## one Sr atom on free-standing monolayer 1H-WS2 with two S vacancies, one in each face and as close as they can be, at the transition state for passing through
r²SCAN+rVV10 results
E_def of the sheet: 6.41 eV

## decomposition step of surface-bound cyclic CCCH2CHCCHCHCH2 to cyclic CCCH2CHCCCHCH2 plus adsorbed H on Rh(211)
RPBE//rev-vdW-DF2 results
activation energy (E_a) relative to the adsorbed reactant state: 0.29 eV

## Si0.5Ge0.5(100)-(2×1) slab with one H adsorbed on each atom of the surface dimers, reaction Ge-H* + GeH4 → Ge-GeH3* + H2, 1.22 nm² cell, gas at 10 Pa
transition-state theory on HSE06-D3(BJ)//r²SCAN+rVV10 results
remark: r2SCAN+rVV10 missed its lab check on sticking probabilities; one random arrangement of the alloy
log₁₀ of the net reaction rate per surface site (s⁻¹) at 150 °C, side reactions ignored: -18.7
log₁₀ of the net reaction rate per surface site (s⁻¹) at 250 °C, side reactions ignored: -14.7
log₁₀ of the net reaction rate per surface site (s⁻¹) at 350 °C, side reactions ignored: -11.9
log₁₀ of the net reaction rate per surface site (s⁻¹) at 450 °C, side reactions ignored: -9.9

## decomposition of surface-bound CH3C(CH)CHC(CH2)CH3 to surface-bound CH3C(C)CHC(CH2)CH3 and hydrogen adatom on Ru(0001)
r²SCAN+rVV10//rev-vdW-DF2 results
remark: not checked against measurements
reaction energy with each species adsorbed separately: -0.47 eV

## the reaction CHNH* → HCN* + H* on Co/Si-terminated CoSi(100)
harmonic transition-state theory on r²SCAN+rVV10//rev-vdW-DF2 results
remark: the same calculation in rev-vdW-DF2 missed its lab check on barriers; the slab's lower magnetic state isn't used
log10 k_fwd (s⁻¹) at 200 °C: -2.9
log10 k_fwd (s⁻¹) at 300 °C: -0.2
log10 k_fwd (s⁻¹) at 400 °C: 1.8
base-10 logarithm of the per-site reverse rate constant in s⁻¹ at 300 °C and unit coverages: 2.6

## InAs:Te (F-43m, N_Te = 6.6×10²⁰ cm⁻³, 3.7% of As sites), periodic array of neutral dopants, at the undoped r2SCAN+rVV10 lattice, no spin-orbit coupling
LAK on r²SCAN geometries results
remark: not checked against measurements
n/N_D: 1

## pristine Mo(110), band of the symmetric N-H stretch of NH2 bonded to two Mo (one mode per cell) at the reacting site after the step NH3 → NH2* + H* (NH3 dissociates at a bond to H), 1.1 nm² cell
r²SCAN+rVV10 results
remark: not checked against measurements; the product may have lower forms
integrated IR absorption intensity per cell, polarised along the surface normal: 5.2 km/mol

## non-crystalline HfSiO4, one Ne atom
PBE0-D3(BJ) on r²SCAN+rVV10 geometries results
remark: not checked against measurements; a learned potential made the glass
solution energy at the most stable site (relative to the free gas, negative if bound, median of 5 cells): -0.11 eV

## the gas-phase dissociation CHClBr2⁻ (in loosely held pieces) → CHBr2 + Cl⁻
ωB97M-V//ωB97X-D3(BJ) results
remark: not checked against measurements
dissociation energy at 0 K: 0.88 eV

## an isolated pair of neutral As and Sn atoms, lowest electronic state found, spin-unrestricted
scalar-relativistic PBE0 results
remark: unlike r2SCAN's
excess of α over β electrons at an interatomic distance of 0.4 Å: 3
excess of α over β electrons at an interatomic distance of 0.5 Å: 1

## interstitial Ga in organosilicate glass (SiCOH) where methyl groups number one-third of the Si atoms, charge +1, mean over cells' lowest sites
r²SCAN results
remark: this method missed its lab check; the glass is a bond-switching model
d_NN of Ga: 2.28 Å

## SiCl2CH3* on ScSi(010) (Sc/Si termination, cell with c < a < b)
optB88-vdW//rev-vdW-DF2 results
remark: the same calculation in rev-vdW-DF2 missed its lab check; the program warned about an electronic state; some starts fell apart, so it may be short-lived
formation energy referenced to gas-phase CH4, SiH4, HCl and H2: -3.62 eV

## amorphous mixed oxide of indium, gallium and zinc in the atomic proportions 5:1:3, O atom (bonded to 2 In and 1 Ga; to 2 In, 1 Ga and 1 Zn without the defect; 2.41 Å from the defect) at interstitial H (charge -1; as H on metal; nearest metals In at 1.8 Å, Zn at 1.9 Å, In at 2.3 Å, Ga at 2.5 Å and Zn at 3.4 Å)
r²SCAN results
remark: such values missed their lab check; a learned potential made the glass; usually not the lowest form at this charge
electric quadrupole coupling constant C_Q of the O-17 nucleus: 4.49 MHz
EFG asymmetry parameter η: 0.36

## TiC in Fm-3m, no. 225, H trapped at a vacancy of Ti, H next to 5 Ti, host C displaced off the lattice sites
r²SCAN results
smallest ħω of the three localized H modes in a rigid host lattice: 90 meV
ħω_2 of H in the frozen host (ω_1 ≤ ω_2 ≤ ω_3): 92 meV
energy of the highest of the three local vibrational modes of H in a frozen host lattice: 149 meV

## Ge + Y system (two neutral atoms in free space), lowest electronic state found, relative to the separate atoms
scalar-relativistic CCSD(T) results
remark: not checked against measurements
interatomic potential energy U(r) at r = 1.5 Å: 18.76 eV
interatomic potential energy U(r) at r = 1.8 Å: 4.353 eV
interatomic potential energy U(r) at r = 2 Å: 0.701 eV
interatomic potential energy U(r) at r = 2.2 Å: -0.879 eV

## gas-phase dissociation SiCl2(NHtBu)⁻ → SiCl2 + NHtBu⁻
ωB97M-V//ωB97X-D3(BJ) results
remark: not checked against measurements
dissociation energy at 0 K: 4.02 eV

## 4H-SiC in P6_3mc, no. 186, Ir in an interstitial position, net spin 1 μB at charge +2 and 0 μB at charge +1, in a metastable form at charge +2
HSE results
remark: one charge is never the lowest (negative U); such energies were too low in their lab check
vertical emission energy for recombination of a conduction band electron with the defect in charge state +2: 2.39 eV
vertical photoionization energy for hole emission from charge state +2: 0.75 eV

## gas-phase reaction TeH(SH) → Te + H2S
CCSD(T)//PBE0-D3(BJ) results
remark: not checked against measurements; spin-orbit coupling is treated only roughly
298 K reaction enthalpy: 102.9 kJ/mol

## H out-diffusion at the Nb(110) surface, 1.6 H atoms/nm², from its most stable site 2.15 to 4.3 Å deep to that up to 2.15 Å deep, no tunneling
RPBE + harmonic transition-state theory on rescaled rev-vdW-DF2 geometries and vibrations results
decadic logarithm of the 200 °C rate coefficient in s⁻¹: 9.9
decadic logarithm of the 300 °C rate coefficient in s⁻¹: 10.5
decadic logarithm of the 400 °C rate coefficient in s⁻¹: 10.9

## gaseous ZrClBr3⁺, doublet, cation of: tribromochlorozirconium
ωB97X-D3(BJ) results
energy of zero-point vibrations: 0.106 eV
harmonic frequency of the softest vibrational mode: 44 1/cm
highest ν_harm: 477 1/cm

## bare AlN(10-10), recoil ejection of N from the surface, kick 50° from the outward normal at a random open azimuth to the N atom, which has 3 N-Al bonds to the surface and is outermost, 0.93 nm² cell at 0 K, one trajectory after a recoil of 10.58 eV
r²SCAN molecular dynamics results
peak retarding force on the recoiling nitrogen atom: 3.77 eV/Å
vertical rise Δz of N at maximum force: 0.97 Å
polar angle of the outgoing velocity as the N comes free: 47 °
surface-parallel component of the N kinetic energy at escape: 0.37 eV
slab KE as N clears the surface: 0.61 eV
maximum atomic displacement in the slab as the N atom clears the surface: 0.32 Å

## SiI4 adsorbed on α-cristobalite SiO2(101) with a mixed termination of 2.4 trimethylsiloxy and 2.4 OH nm⁻², coverage 0.61 per nm², intact
r²SCAN+rVV10 results
remark: distant slab atoms move, so it may depend on the cell's size; one of several forms of this termination
shortest nonbonded I···H distance between adsorbate I and surface H: 3.00 Å
largest change in I–Si bond distance upon adsorption: 0.008 Å

## Cl substituting for Ti at the coincidence interface of C54 TiSi2(001) with bcc Ta(110), one solute atom per 1.18 nm², matched at 6:15 surface cells, rotated by 10.7°, Ta strained by 1.6% and 0.2%, with a the shortest axis and c the longest
GGA-PBEsol results
remark: the same calculation in r2SCAN missed its lab check; an idealized interface, with no sites tried inside the Ta; the conductor would break within itself first
Rice-Wang strengthening energy per solute atom (positive = strengthening, negative = embrittling), solute remaining on the TiSi2 surface: -2.02 eV

## amorphous HfO2 surface with an OH density of 6.7 nm⁻², reaction O-[C3H9Si]* + Hf(NMe2)4 → O-Hf(NMe2)3* + [C3H9Si]NMe2 (Hf(NMe2)4 = tetrakis(dimethylamido)hafnium) at a full inhibitor layer of hexamethyldisilazane (bound by SiMe3(NHSiMe3) + H* → SiC3H9* + SiC3H11N; 2.5 per nm²), less one molecule per cell,, 1.19 nm² cell, gas at 10 Pa
transition-state theory on rev-vdW-DF2//r²SCAN+rVV10 results
remark: not checked against measurements; from a constrained structure, not a true saddle; one patch of a glass that a learned potential made; other bonds change too; with estimated vibrations
log₁₀ of the net reaction rate per surface site (s⁻¹) at 150 °C, side reactions ignored: -10.4
log₁₀ of the net reaction rate per surface site (s⁻¹) at 250 °C, side reactions ignored: -9.9
log₁₀ of the net reaction rate per surface site (s⁻¹) at 350 °C, side reactions ignored: -9.5